Task: estimate the optB88-vdW//rev-vdW-DF2 result for the reaction PCH3* → CH3* + P* on Al/Cu-terminated θ-CuAl2(101) (remark: the same calculation in rev-vdW-DF2 missed its lab check).
Answer: activation barrier relative to the adsorbed reactant 1.15 eV

Q: What does r2SCAN+rVV10//rev-vdW-DF2 give for the reaction N2H4* → 2 NH2* on Ru(10-15) precovered with 1.8 PhEt per nm² (1.69 nm² cell, PhEt: ethylbenzene) (remark: the same calculation in rev-vdW-DF2 missed its lab check on clean surfaces' barriers)?
A: The activation barrier relative to the adsorbed reactant is 0.37 eV and the reverse barrier height, Eb,rev, from products at infinite separation on the surface is 3.16 eV.

Q: What does optB88-vdW//rev-vdW-DF2 give for SiCl4(ads) → SiCl3(ads) + Cl(ads) on NbSi2(10-12) (Si termination, I precoverage 5.2 nm⁻²) (1.53 nm² cell) (remark: the same calculation in rev-vdW-DF2 missed its lab check on clean surfaces' barriers; the surface itself rearranges)?
A: The activation barrier relative to the adsorbed reactant is 1.26 eV, the apparent activation energy relative to the gas-phase reactant is 0.65 eV and the difference in gas-referenced transition-state energy between the covered and clean surfaces (covered − clean) is 0.67 eV.

Q: What does rev-vdW-DF2 give for the loss of one H atom from adsorbed CH3CH(CH3)OH to the Mo(110) surface, leaving CH3CH(CH3)O* and H*, at a PF3 precoverage of 3.6 per nm² (1.12 nm² cell) (remark: this method missed its lab check on clean surfaces' barriers)?
A: The activation barrier relative to the adsorbed reactant is 0.44 eV and the difference in gas-referenced transition-state energy between the covered and clean surfaces (covered − clean) is -0.20 eV.

Q: What does rev-vdW-DF2 give for the bond scission of adsorbed CH2CH(CH2)O that gives CH2CHCH2* and O* on rhodium (100) (remark: this method missed its lab check)?
A: The activation barrier relative to the adsorbed reactant is 0.61 eV.

Task: estimate the r2SCAN+rVV10//rev-vdW-DF2 result for the splitting of Co(CO)3(NO)* into Co(CO)2(NO)* and CO* on the silicon-terminated (111) face of CoSi2 already carrying 8.1 adsorbed chlorine atoms per square nanometer (1.12 nm² cell) (remark: the same calculation in rev-vdW-DF2 missed its lab check on clean surfaces' barriers; the surface itself rearranges).
Answer: activation barrier relative to the adsorbed reactant 1.70 eV and apparent activation energy relative to the gas-phase reactant 1.35 eV

Q: What does RPBE//rev-vdW-DF2 give for Hf(NH3)F4* → Hf(NH2)(HF)F3* on Hf/N-terminated HfN(100)?
A: The activation barrier relative to the adsorbed reactant is 1.59 eV.

Task: estimate the RPBE//rev-vdW-DF2 result for Al(N(CH3)2)Cl2* → Al(N(CH3)2)Cl* + Cl* on the Al/Ru-terminated RuAl(110) surface.
Answer: activation barrier relative to the adsorbed reactant 0.07 eV and apparent activation energy relative to the gas-phase reactant -1.02 eV

Task: estimate the optB88-vdW//rev-vdW-DF2 result for Si3H8(ads) → SiH3SiH2SiH2(ads) + H(ads) on Mo3Si(110) (Si termination, Br precoverage 7.4 nm⁻²) (1.35 nm² cell) (remark: the same calculation in rev-vdW-DF2 missed its lab check on clean surfaces' barriers; it may split as it lands; the layer rearranges into a higher form than its reference, and a lower one may exist; only an estimate, as no saddle converged).
Answer: activation barrier relative to the adsorbed reactant 1.35 eV

Task: estimate the r2SCAN+rVV10//rev-vdW-DF2 result for the breakup of surface-bound SiH2Br into an adsorbed SiHBr fragment and one hydrogen adatom on the scandium/silicon-terminated (010) face of ScSi (c the shortest axis, b the longest) (remark: the same calculation in rev-vdW-DF2 missed its lab check; a bond is so stretched that an adsorbate may be little more than its pieces; the saddle has no imaginary mode on a rigid slab; the top lies below the separated reactants or products).
Answer: activation barrier relative to the adsorbed reactant 0.64 eV

Q: What does optB88-vdW//rev-vdW-DF2 give for the reaction CH3CH2I* → CH2CH2I* + H* on Ir(111) precovered with 3.1 acac per nm² (1.61 nm² cell, acac: acetylacetonate) (remark: the same calculation in rev-vdW-DF2 missed its lab check on clean surfaces' barriers; the layer has a lower arrangement that the search missed; the barrier may be too high, as the path starts above the reactants' lowest state; the layer rearranges into a higher form than its reference, and a lower one may exist; the search may have missed a lower arrangement of the layer)?
A: The activation barrier relative to the adsorbed reactant is 1.50 eV and the apparent activation energy relative to the gas-phase reactant is 1.00 eV.

Task: estimate the rev-vdW-DF2 result for the reaction Sc(acac)3* → Sc(acac)2* + acac* on Al/Sc-terminated Al3Sc(111) precovered with 1.5 acac per nm² (2.03 nm² cell, acac: acetylacetonate) (remark: this method missed its lab check on clean surfaces' barriers; the saddle has no imaginary mode on a rigid slab; DFT didn't follow the whole path).
Answer: activation barrier relative to the adsorbed reactant 1.00 eV, apparent activation energy relative to the gas-phase reactant -1.43 eV and difference in gas-referenced transition-state energy between the covered and clean surfaces (covered − clean) 0.95 eV